Simulation summary

* TiSi in P21: r2SCAN formation energy -0.57 eV atom⁻¹; vs measured: TiSi (Pnma): formation enthalpy = -39.2 kcal/mol (298 K)
* C16 Zr2Fe, spin-unpolarized: r2SCAN formation energy 0.06 eV atom⁻¹
* Bi2Mg8Te5 in P3m1: r2SCAN+rVV10 formation energy -0.75 eV atom⁻¹
* Ga7BN8 in Cm: HSE06 formation energy -0.52 eV atom⁻¹